With PBEsol, we obtain for MgAg$_2$In in Fm$\bar{3}$m (with the lattice vectors of LiAg$_2$In) a N(E) within ~0.2 eV of E$_F$ of 0.193 states/eV per atom, an average Fermi velocity of 14.55 10⁵ m/s, a direction-averaged Drude plasma frequency of 7.788 eV and a product of resistivity and electron mean free path, averaged over directions of 11.55 10⁻¹⁶ Ω m². Calculations on ordered In$_{0.5}$Ga$_{0.5}$Se in P6$_3$mc ((0001) in-plane biaxial strain of -1%) with rev-vdW-DF2 yield a calculated direct gap E$_g$,dir of 0.471 eV. With optB88-vdW, we obtain for IrCo in R$\bar{3}$m (under uniaxial strain of +1.2% in the [0001] direction) a N(E) within ~0.4 eV of E$_F$ of 1.308 states/eV per atom and a highest spin magnetic moment among all atomic sites of 1.398 μ_B. With rev-vdW-DF2, we obtain for In$_3$GaP$_2$As$_2$ in P$\bar{4}$m2 (shear strain of +3% between the [100] and [001] directions) an E$_{strained}$ − E$_{unstrained}$ of 2.719 meV atom⁻¹ and a shear stress τ of 1.143 GPa.